{"formula": "α-cristobalite SiO2(101) with 4.9 single silanols per nm²", "case": "band of the torsion of OH bonded to Si (one mode per cell) at the reacting site after the step Hf-O-H* + AlMe3 → Hf-O-AlMe2* + CH4 (earlier: HfCl4 binds at O-H and loses Cl as HCl, then H2O replaces the grafted group's Cl with OH, releasing HCl (three times)), 1.6 nm² cell", "xc": "r2SCAN+rVV10", "remark": "not checked against measurements; the product may have lower forms", "IR band intensity per simulation cell (electric field along the surface normal) [km/mol]": 24}
{"formula": "otherwise H-covered Si(110)", "case": "band of the antisymmetric Ge-H stretch of GeH3 bonded to Ge (2 modes per cell) at the reacting site after the step GeH4(g) → GeH3* + H* (at two bonded surface atoms (bare Ge and bare Ge)), 1.3 nm² cell", "xc": "DFT-PBEsol", "remark": "not checked against measurements; the product may have lower forms; rough, from few k-points", "IR band intensity per simulation cell (sum over both field directions parallel to the surface) [km/mol]": 420}